DFT results

| Formula | Symmetry | Case | Theory | Remark | Result |
|---|---|---|---|---|---|
| C20H20AsF6O4S12 | #2 | at 4 GPa | HSE06+D3(BJ) | - | electronic DOS in a window of about ±0.4 eV centered on the Fermi energy 0.052 states/eV per atom |
| PuMn2 | #194 | - | TASK | doubtful: the cells may be in different spin or electronic states, so their differences needn't come from the stated change | electronic DOS in a window of about ±0.4 eV centered on the Fermi energy 1.752 states/eV per atom; spin polarization around the Fermi energy 49.13 %; largest atomic spin magnetic moment 5.119 Bohr magnetons |
| Zn6Te5Se | #12 | - | DFT (LDA) | - | electronic DOS in a window of about ±0.4 eV centered on the Fermi energy 0.423 states/eV per atom |
| TaV2Rh3Ni6 | #12 | +3% biaxial strain in the (100) plane | DFT-r2SCAN | - | electronic DOS in a window of about ±0.4 eV centered on the Fermi energy 0.919 states/eV per atom; average in-plane stress (σ_xx + σ_yy)/2 (tensile > 0) 12.54 GPa |
| Mo3VS8 | #187 | at 4.5 GPa | rev-vdW-DF2 | - | electronic DOS in a window of about ±0.4 eV centered on the Fermi energy 0.201 states/eV per atom; spin polarization around the Fermi energy -8.06 %; largest atomic spin magnetic moment 0.405 Bohr magnetons |
| NbVN2 | #25 | - | MS2 | - | electronic DOS in a window of about ±0.4 eV centered on the Fermi energy 0.161 states/eV per atom |
| Rh4AuMg3 | Cmmm | - | BEEF-vdW | - | electronic DOS in a window of about ±0.4 eV centered on the Fermi energy 0.891 states/eV per atom |
| FeCoPd4Ni5 | #8 | -1.5% biaxial strain in the (001) plane | BEEF-vdW | - | electronic DOS in a window of about ±0.4 eV centered on the Fermi energy 1.070 states/eV per atom; spin polarization around the Fermi energy -61.73 %; largest atomic spin magnetic moment 2.893 Bohr magnetons |